First-principles data

crystal & symmetry & system & theory & remark & result \\
\hline
alpha-Al2O3 & R-3c & Ta on Al's site, net spin 1 μB at charge +1 and 2 μB at charge 0 & DD-r2SCAN & such values missed their lab check & 0 K emission peak width (FWHM) for capture of a CBM electron by the +1 charge state 0.75 eV; 0 K emission peak width (FWHM) for capture of a VBM hole by the 0 charge state 0.72 eV \\
Si vacancy near the SiO$_2$/Si$_{0.75}$Ge$_{0.25}$(110) interface (Si$_{0.75}$Ge$_{0.25}$ strained to Si) & - & distance into Si$_{0.75}$Ge$_{0.25}$ from interface 2: 6.5 Å, first coordination shell of 2 Ge and 2 Si & HSE & one site in one model; the defect moves or rebonds away from this site & net magnetic moment (spin only) in charge state -3 1 Bohr magnetons; shortest Si–Ge separation across the vacancy, charge state -3 2.46 angstrom; largest local magnetic moment by Hirshfeld analysis, on Ge, charge state -3 0.15 Bohr magnetons \\
rutile titania & P4$_2$/mnm & $\mathrm{Mn_{Ti}}$ defect, total magnetic moment 3 μB for q = 0 and 4 μB for q = -1 & HISS & depends on the cell's size; such values missed their lab check & relaxation energy in charge state 0, from the equilibrium geometry of charge state -1 1.23 eV; dimensionless Huang–Rhys coupling constant S for the defect relaxing in charge state 0 from its charge -1 geometry 20; ħΩ (charge 0, 0/-1 configuration coordinate) 55 meV; relaxation energy in charge state -1, from the equilibrium geometry of charge state 0 1.30 eV; dimensionless Huang–Rhys coupling constant S for the defect relaxing in charge state -1 from its charge 0 geometry 21; ħΩ (charge -1, 0/-1 configuration coordinate) 56 meV \\
GeO$_2$ film on the Ge(001) substrate & - & mean line of the regular Ge atoms inside the Ge in a stack & PBEsol on HSE06 geometries & one small model of the interface & standard deviation of per-atom Ge 2p shifts in the initial-state approximation 0.04 eV \\
TiSi$_2$O$_6$ glass & - & one H2O molecule, min.-energy site, 1 cell, d(center–nearest atom) = 2.46 Å in pristine glass, min. contact d(H···O) = 2.10 Å & PBE0-D3(BJ) on r2SCAN+rVV10 geometries & not checked against measurements; a learned potential made the glass; bonds of the glass change & solution energy (relative to the free gas, negative if bound) -0.85 eV \\
reaction HCl + AlCl2(PH2)(H2O) → PH3 + AlCl3(H2O) in aqueous solution & - & solutes in molecular (undissociated) form, 1 M in pure water, implicit solvation only & LC-ωPBE-D3(BJ)/SMD//B3LYP-D4 & checked against only a few measurements & ΔG$_{rxn}$ at 25 °C -109.7 kJ mol⁻¹ \\
Al adatom (single) on Al(111), top layer Al_3Mg in composition & - & - & transition-state theory on PBEsol with r2SCAN+rVV10's prefactor & not checked against measurements; the added element's arrangement is assumed; the prefactor is assumed, and may be tenfold off & atomic exchange rate per path, adatom with surface atom, at 25 °C 3.3 s⁻¹; atomic exchange rate per path, adatom with surface atom, at 100 °C 1100 s⁻¹; atomic exchange rate per path, adatom with surface atom, at 250 °C 770000 s⁻¹; atomic exchange rate per path, adatom with surface atom, at 400 °C 3e+07 s⁻¹ \\
Be-doped SiGe (F-43m, 7.3×10²⁰ cm⁻³, 3.12% of Ge sites substituted) & - & ordered-alloy model without spin-orbit coupling, periodic arrangement of neutral dopant atoms, undoped bulk r2SCAN cell dimensions & LAK on r2SCAN geometries & not checked against measurements & ΔE$_V$ on doping (host-core aligned) 0.186 eV; band-unfolding weight of the VBM state 95 %; Be-projected weight of the valence-band edge 3.5 %; E$_C$(doped) − E$_C$(undoped) with the host cores aligned 0.094 eV; spectral weight retained by the conduction band edge 99 %; proportion of the CBM wavefunction residing on Be 0.2 % \\
amorphous SiO$_2$ slab bearing 4.1 OH per square nanometer of surface & - & band of the Si-O stretch of O bonded to Hf and Si (the higher in wavenumber of 2 such; one mode per cell) at the reacting site before the step O-H* + (O)2Hf(C5H5)(NMe2)* → (O)3Hf(C5H5)* + HNMe2 (earlier: HfCp(NMe2)3 binds at O-H and loses NMe2 as HNMe2, then the grafted group loses NMe2 as HNMe2 to another O-H), supercell cross-section 1.5 nm² & rev-vdW-DF2 & one small patch, and a learned potential made the glass & mean length of the bonds involved in the stretch 1.621 angstrom \\
beta-Ga2O3 & C2/m & Mn on Ga's site, octahedral Ga site, neutral, 4 unpaired electrons, averaged over directions & PBEsol (partly with r2SCAN force constants) + T-matrix and Boltzmann transport & the same calculation in r2SCAN missed its lab check; leaves out scattering by the defect's spin or reorientation & critical defect concentration for a 10% drop in κ$_L$ at 300 K 2.3e+20 cm⁻³ \\
hafnium zirconate & Pc & ($\mathrm{Ti_{Hf}}$–$\mathrm{H_{i}}$) defect complex, polar orthorhombic phase, Hf and Zr in alternate (001) planes, charge -2, spin 1/2, about C1 symmetry, nucleus: Zr with 7 O at 2.05 to 2.25 Å, 3.42 Å from the atom with the most spin & HSE & - & ∫(ρ↑ − ρ↓) dV over the atom's Voronoi cell 0.002 electrons; integrated s spin density inside the atomic PAW sphere 0.001 electrons; d-orbital spin population in the atom's PAW sphere 0.001 electrons \\
hydroxylated wurtzite ZnO(10$\bar{1}$0) (OH_t 3.0 nm⁻², OH_br 3.0 nm⁻², H$_2$O 3.0 nm⁻²) & - & Cl atom (in AlCl2; bonded to Al; one of 2 alike) of the adsorbed product of the step O-H* + AlCl3 → O-AlCl2* + HCl, at a coverage of 0.75/nm² & PBEsol ΔSCF on r2SCAN+rVV10 geometries & its lab check passed, but had no case like this; the product may have lower forms & BE(Cl 2p3/2) relative to E$_{vac}$ of the surface prior to adsorption (single-line experimental calibration) 203.59 eV \\
amorphous InGaZnO4 (cooled at 3 K/ps) & - & O atom (bonded to 2 In, 1 Ga and 1 Zn; 2.99 Å from the defect) at an O vacancy (charge +2; the missing O was bonded to 2 In and 1 Ga; nearest metals In at 2.0 Å, Ga at 2.1 Å, Ga at 2.5 Å, In at 2.7 Å and Ga at 3.3 Å) & LAK on r2SCAN geometries & such values missed their lab check; a learned potential made the glass & ¹⁷O C_Q -2.25 MHz \\
tetragonal P42/nmc Hf$_{0.25}$Zr$_{0.75}$O$_2$ with Al substituting 12.5% of the cation sites and charge-compensating vacancies on 3.12% of the O sites & - & fully relaxed, single Zr$_{21}$Hf$_7$Al$_4$O$_{62}$ SQS & r2SCAN+rVV10 & this method missed its lab check; a more distorted form of the stress-free polar phase is lower; the tetragonal cell is distorted, and is tetragonal only on average & relative energy with respect to the ferroelectric Pca2_1 phase -63.4 meV per formula unit \\
gaseous Rh(NH2) & - & name: amidorhodium & G0W0@ωB97X-D3(BJ)//ωB97X-D3(BJ) & not checked against measurements & BE of occupied level 7 (levels counted from the highest, degeneracies grouped) 8.9 eV; BE of occupied level 8 (levels counted from the highest, degeneracies grouped) 9.0 eV; BE of occupied level 9 (levels counted from the highest, degeneracies grouped) 10.8 eV; BE of occupied level 10 (levels counted from the highest, degeneracies grouped) 12.8 eV; BE of occupied level 11 (levels counted from the highest, degeneracies grouped) 13.3 eV; BE of occupied level 12 (levels counted from the highest, degeneracies grouped) 15.7 eV \\
Hf_Al near the a-HfO$_2$/a-Al$_2$O$_3$ interface & - & 1.1 Å from interface 1 in a-Al$_2$O$_3$, coordinated by 5 O & HSE & one site in one model; not converged with the cell's size; this method missed its lab check & defect effective U parameter centered on charge state 0 -0.64 eV \\
hafnium mononitride & Fm$\bar{3}$m & suspended (100)-oriented film, 2.25 nm in thickness,, 10-atomic-layer-thick film & PBEsol + non-self-consistent spin-orbit coupling on rescaled r2SCAN geometries & - & DOS at E$_F$ 0.305 states/(eV atom) \\
bare Pt(111) & - & Ga atom (in C2H6Ga; bonded to 2 C, and to 3 Pt of the surface) of the adsorbed product of the step GaMe3 → GaMe2* + Me*, coverage 0.94 per nm² & PBEsol ΔSCF on r2SCAN+rVV10 geometries & not checked against measurements; the program warned about the relaxation's electronic state; the product may have lower forms & work-function-corrected Ga 2p3/2 core-level shift relative to Ga bonded to 3 C in gaseous GaMe3 (adsorbate-free surface Φ added) -1.42 eV \\
polar o-phase (Pca21) Hf$_{0.5}$Zr$_{0.5}$O$_2$ (001) layer between two grounded Si-terminated CoSi$_2$ (001) contacts & - & 8 cation planes thick, ordered alloy, fluorite-type CoSi2 strained to fit the film, abrupt single-domain model, polarization counted from cubic fluorite, with 1/2 N added for each outermost cation at its top interface, polarized toward the top interface & r2SCAN+rVV10 & not checked against measurements; the electrode is strained by up to 5.1%; includes any change in the interface's reconstruction & energy relative to the stoichiometric interface (N$_2$ reference at 0 K, uncorrected) -0.93 eV per N added \\
aqueous conversion of [Y(C2H5O7P2)(H2O)6] (square antiprismatic, singlet, ligand bound by 2 phosphoryl O, protonated at alcohol O and phosphoryl O) to [Y(C2H5O7P2)(H2O)4] (capped trigonal prismatic, singlet, ligand bound by 3 phosphoryl O, protonated at alcohol O and phosphoryl O) & - & balanced by liquid water; ligand, in any protonation state: 1-hydroxyethane-1,1-diphosphonate & r2SCAN-D4/SMD//B3LYP-D4 with no outer waters & not checked against measurements & ΔG° at 25 °C 12.9 kJ mol⁻¹ \\
baddeleyite (zirconium oxide) & - & ($\mathrm{O_{i}}$–$\mathrm{O_{i}}$) defect complex, charge -2, C1 symmetry, local vibrational mode: the only one, mainly a stretch of O-O & RPBE at r2SCAN's lattice & its lab check passed, but had no case like this & ν$_{harm}$ 897 cm-1 \\
SiC & F-43m & recoiling C atom, bonded to 4 Si, 184-atom cell at 0 K, kicked along [-0.2 -1 -0.57], 29° from pointing at a bonded neighbour, on a line that passes 0.9 Å from the Si atom 1.6 Å ahead & r2SCAN molecular dynamics & - & maximum excursion d$_{max}$ of the primary knock-on atom (PKA) following a recoil of 88.7 eV 7.58 angstrom \\
silicon vacancy (V_Si) in the vicinity of the Si(001)-Si$_3$N$_4$ interface & - & in Si, d = 5.4 Å from interface 1, site CN = 4 (Si), E$_F$ − E$_V$(Si) = 0, referenced to Si & HSE & one site in one model; not checked against measurements & formation energy of the +2 charge state 3.56 eV; formation energy of the +1 charge state 3.43 eV; formation energy of the 0 charge state 3.30 eV; formation energy of the -1 charge state 4.26 eV; formation energy of the -2 charge state 5.38 eV \\
anatase TiO$_2$ supercell of 12 formula units with 4 Zn and 8 Sb substituting for Ti & - & single-domain Cm phase, lowest-energy configuration sampled, clamped at its stress-free lattice, 0 K, parent anatase axes ordered a ≤ b & GGA-PBEsol & the same calculation in r2SCAN+rVV10 missed its lab check; the gap is narrow, which makes responses unsure & isotropic average of the static dielectric tensor 11.5; static relative permittivity along the a axis 12.3; static dielectric constant along b 12.4; static dielectric constant along c 9.76 \\
a single Zn adatom on Ti(0001) & - & - & r2SCAN+rVV10 & this method missed its lab check on barriers & adatom migration barrier for hopping in the most favourable direction 0.043 eV \\
t-phase (P42/nmc) ZrO$_2$ with an uncompensated O-vacancy concentration of 1.56% of O sites & - & epitaxially constrained to the polar phase's -2% biaxially strained (001) plane, in its own most stable orientation, Zr$_{32}$O$_{63}$ cell & GGA-PBEsol & the same calculation in r2SCAN+rVV10 missed its lab check & energy above the polar Pca2_1 film 11.8 meV per formula unit \\
B diffusion along the Σ9 (221)[1-10] symmetric tilt grain boundary in fcc Ir & - & - & r²SCAN & this method missed its lab check & Q ∥ [1$\bar{1}$0] (incl. any defect formation) 0.31 eV; Q ∥ [11$\bar{4}$] (incl. any defect formation) 3.35 eV; activation energy in the easiest direction minus the bulk value -2.09 eV; E$_a$,gb(min) − E$_a$,bulk + ΔE$_{seg}$ -3.83 eV \\
third intermediate in the aqueous cleavage of the Si-Si bond of SiH(SiH3)2-SiH3 (a cluster model of silicon) by F⁻ & - & 4 further explicit waters, etchant at 1 mol/L, associative path; at this point: with the bond broken and a new group on the center & B3LYP-D4/C-PCM & - & d(Si–Si) for the bond to the leaving group 4.440 angstrom \\
gallium(III) antimonide & F$\bar{4}$3m & uniaxial tension along [100] superimposed on a constant hydrostatic pressure of 4 GPa, other stress components relaxed, stress and strain relative to the hydrostatic state & RPBE & - & true axial stress σ$_t$ under 15% tensile strain 9.05 GPa; true axial stress σ$_t$ under 17.5% tensile strain 10.2 GPa; true axial stress σ$_t$ under 20% tensile strain 11.0 GPa; true axial stress σ$_t$ under 22.5% tensile strain 11.7 GPa; true axial stress σ$_t$ under 25% tensile strain 12.0 GPa; true axial stress σ$_t$ under 27.5% tensile strain 11.8 GPa \\
electron-attachment-induced dissociation of gaseous NbF$_5$·THF into NbF$_4$·THF and a free F⁻ ion & - & thf: tetrahydrofuran & ωB97M-V//ωB97X-D3(BJ) & not checked against measurements & 0 K thermochemical threshold energy 2.03 eV \\
pristine W(110) slab & - & band of the W-O stretch of O bonded to Mo and three W (mixed with the Mo-O stretch of O bonded to Mo and three W; the 2nd highest in wavenumber of 3 such; 2 modes per cell) at the reacting site after the step MoO2Cl* → MoO2* + Cl* (earlier: MoO2Cl2 dissociates at its bond to Cl), supercell cross-section 1.1 nm² & r2SCAN+rVV10 & such values missed their lab check in r2SCAN+rVV10; other bonds also changed, which the equation doesn't show; the product may have lower forms & lowest harmonic normal-mode frequency within the band 384 cm-1; highest harmonic normal-mode frequency within the band 405 cm-1 \\
Si(110) with a full layer of H, one on each top Si atom & - & etch step (*Si)(*SiH)2SiI + I(g) → (*SiH)2SiI2 + *Si• (I• breaking the Si-Si back bond), 1.25 nm^2 surface supercell & r2SCAN+rVV10 & - & equilibrium length of the newly formed Si-I bond in the optimized product structure 2.49 angstrom \\